According to HSE06, Nb$_{3}$Ta$_{8}$ (100) [#12] (7.7 Å film) has a mean density of states in a window of roughly ±0.2 eV centred on E$_{F}$ of 0.884 states/eV per atom. At the HSE06 level, neutral B in an interstitial position ($\mathrm{B_{i}}$) in C$_{3}$Mo$_{2}$W [#189] (36-atom cell) shows a mean density of states in a window of roughly ±0.4 eV centred on E$_{F}$ of 0.112 states/eV per atom.